Computed values

| Formula | Space group | Case | Method | Result |
|---|---|---|---|---|
| Bi2Te3 | P-3m1 | at 300 K | r2SCAN+rVV10 | median speed (heat carriers along the worst direction) 0.89 km/s; median lifetime (heat carriers along the worst direction) 83 ps |
| SrPb2O2Se | P21/m | T/K = 600 | r2SCAN | median speed (heat carriers along the worst direction) 0.93 km/s; median lifetime (heat carriers along the worst direction) 4.6 ps |
| Lu2CAt2 | P-3m1 | T/K = 300 | r2SCAN+rVV10 | median speed (heat carriers along the best direction) 1.5 km/s; median lifetime (heat carriers along the best direction) 10 ps |
| FeIrBr6 | P-31c | at 300 K | r2SCAN+U+rVV10 | median speed (heat carriers along the best direction) 1.3 km/s; median lifetime (heat carriers along the best direction) 15 ps |
| magnesium thiogallate (MgGa2S4) | R-3m | T/K = 300 | r2SCAN+rVV10 | median speed (heat carriers along the best direction) 2.3 km/s; median lifetime (heat carriers along the best direction) 19 ps |
| K2PdS2 | Immm | at 600 K | r2SCAN | median speed (heat carriers along the best direction) 2.2 km/s; median lifetime (heat carriers along the best direction) 2.0 ps |
| hexagonal zinc indium sulfide | P-3m1 | T/K = 300 | r2SCAN+rVV10 | median speed (heat carriers along the best direction) 1.9 km/s; median lifetime (heat carriers along the best direction) 12 ps |
| BaSrMgSbP | Cmc21 | T/K = 600 | r2SCAN+rVV10 | median speed (heat carriers along the best direction) 1.7 km/s; median lifetime (heat carriers along the best direction) 6.1 ps |
| SbAsP2 | Cm | T/K = 300 | r2SCAN+rVV10 | median speed (heat carriers along the best direction) 2.1 km/s; median lifetime (heat carriers along the best direction) 21 ps |
| NbSe2Cl2 | P-1 | at 300 K | r2SCAN+rVV10 | median speed (heat carriers along the worst direction) 1.3 km/s; median lifetime (heat carriers along the worst direction) 46 ps |
| BaZnBe2(BO3)2F2 | P-3 | T/K = 300 | r2SCAN | median speed (heat carriers along the best direction) 2.5 km/s; median lifetime (heat carriers along the best direction) 4.7 ps |
| tetragonal bismuth oxychloride | P4/nmm | T/K = 300 | r2SCAN+rVV10 | median speed (heat carriers along the worst direction) 1.4 km/s; median lifetime (heat carriers along the worst direction) 26 ps |
| RhSeF | C2/m | T/K = 300 | r2SCAN+rVV10 | median speed (heat carriers along the worst direction) 0.92 km/s; median lifetime (heat carriers along the worst direction) 32 ps |
| orthorhombic palladium disulfide | - | T/K = 300 | r2SCAN+rVV10 | median speed (heat carriers along the worst direction) 1.3 km/s; median lifetime (heat carriers along the worst direction) 59 ps |
| lithium niobite (LiNbO2) | - | T/K = 300 | r2SCAN | median speed (heat carriers along the best direction) 3.8 km/s; median lifetime (heat carriers along the best direction) 4.8 ps |
| AgVAsO6 | C2/c | T/K = 300 | r2SCAN | median speed (heat carriers along the worst direction) 1.6 km/s; median lifetime (heat carriers along the worst direction) 13 ps |
| MgAl2Se4 | I-42m | T/K = 300 | r2SCAN+rVV10 | median speed (heat carriers along the worst direction) 1.7 km/s; median lifetime (heat carriers along the worst direction) 50 ps |
| CaW2O6 | C2/m | T/K = 600 | r2SCAN+U | median speed (heat carriers along the best direction) 2.1 km/s; median lifetime (heat carriers along the best direction) 4.1 ps |
| CsErZnSe3 | Cmcm | at 300 K | r2SCAN+rVV10 | median speed (heat carriers along the worst direction) 1.1 km/s; median lifetime (heat carriers along the worst direction) 16 ps |
| ZrSn2Se4 | Pbam | T/K = 300 | r2SCAN+rVV10 | median speed (heat carriers along the best direction) 1.7 km/s; median lifetime (heat carriers along the best direction) 4.3 ps |
| La4O4S3 | Amm2 | at 300 K | r2SCAN | median speed (heat carriers along the worst direction) 1.9 km/s; median lifetime (heat carriers along the worst direction) 38 ps |
| Ba2CaCu2ZnO6 | P4/mmm | T/K = 300 | r2SCAN | median speed (heat carriers along the best direction) 2.1 km/s; median lifetime (heat carriers along the best direction) 3.2 ps |
| ThFeAsN | P4/nmm | T/K = 300 | r2SCAN | median speed (heat carriers along the worst direction) 1.7 km/s; median lifetime (heat carriers along the worst direction) 100 ps |
| antimony trisulfide (Sb2S3) | C2/m | T/K = 300 | r2SCAN+rVV10 | median speed (heat carriers along the worst direction) 0.99 km/s; median lifetime (heat carriers along the worst direction) 22 ps |
| CaIr(BO3)2 | R-3 | T/K = 600 | r2SCAN | median speed (heat carriers along the worst direction) 2.1 km/s; median lifetime (heat carriers along the worst direction) 9.2 ps |
| gadolinium oxybromide (GdOBr) | P4/nmm | T/K = 600 | r2SCAN+rVV10 | median speed (heat carriers along the worst direction) 0.86 km/s; median lifetime (heat carriers along the worst direction) 3.7 ps |
| Y4N2SeS2 | C2/m | T/K = 300 | r2SCAN | median speed (heat carriers along the worst direction) 2.0 km/s; median lifetime (heat carriers along the worst direction) 14 ps |
| palladium selenate (PdSeO4) | C2/c | T/K = 300 | r2SCAN | median speed (heat carriers along the worst direction) 1.3 km/s; median lifetime (heat carriers along the worst direction) 9.4 ps |
| Ca2BN2H | Pnma | T/K = 300 | r2SCAN | median speed (heat carriers along the worst direction) 2.3 km/s; median lifetime (heat carriers along the worst direction) 5.8 ps |
| SrTb2O4 | Pnma | T/K = 300 | r2SCAN | median speed (heat carriers along the best direction) 2.0 km/s; median lifetime (heat carriers along the best direction) 4.9 ps |
| Bi2GeSe4 | R3m | T/K = 300 | r2SCAN+rVV10 | median speed (heat carriers along the worst direction) 0.77 km/s; median lifetime (heat carriers along the worst direction) 36 ps |
| CsBiZnTe3 | Cmcm | T/K = 300 | r2SCAN+rVV10 | median speed (heat carriers along the worst direction) 0.80 km/s; median lifetime (heat carriers along the worst direction) 18 ps |